HfNi3P2 (C2/m)
functional: r2SCAN
plasma frequency: 2.50 eV
rms Fermi velocity: 2.55 ×10⁵ m/s
resistivity times mean free path: 21.6 ×10⁻¹⁶ Ω m²
lowest plasma frequency: 2.07 eV
highest plasma frequency: 2.70 eV
resistivity times mean free path along best axis: 18.7 ×10⁻¹⁶ Ω m²

RuTe₂Th₆ (No. 189)
functional: r²SCAN+rVV10
states at the Fermi level: 1.02 per eV per atom

AgAuHf (No. 107)
functional: r2SCAN
mean spins with what they induce (Hf): 0.31 μB

Pb₅STe₄ (No. 166)
functional: r²SCAN+rVV10
distance to the next valence band: 0.34 eV

NaBa2CuH6 (Fm-3m)
functional: r²SCAN + spin-orbit coupling
valence spin splitting: 0.00 meV
valence spin splitting coefficient α: 0.00 eV Å
conduction spin splitting: 0.00 meV
conduction spin splitting coefficient α: 0.00 eV Å

Bi₄Cl₃IO₄ (No. 99)
functional: r²SCAN+rVV10
volume: 20.1 Å³ per atom

BiIn₄Mg₃ (No. 12)
functional: r2SCAN
interband ε2 (3 eV): 7.6
interband ε2 (5 eV): 1.6

MgRh₃Sc₂ (No. 123)
functional: r2SCAN
formation energy: -0.93 eV per atom

MnO₉P₃ (No. 9)
functional: r²SCAN+U
formation energy: -2.32 eV per atom

Ag₃Ga₃Sr (No. 11)
functional: r2SCAN
mean Bader basin volume (Sr): 20.4 Å³
mean Bader basin volume (Ag): 21.1 Å³
mean Bader basin volume (Ga): 20.8 Å³

AlGa₃Sr₂ (No. 69)
functional: r2SCAN
mean Bader charge (Sr): 1.38 e
mean Bader charge (Ga): -1.12 e
mean Bader charge (Al): 0.60 e

Ni2IrZn8 (C2/m)
functional: r2SCAN
states at Fermi level with spin-orbit coupling: 0.27 per eV per atom
cohesive energy with spin-orbit coupling: 2.68 eV/atom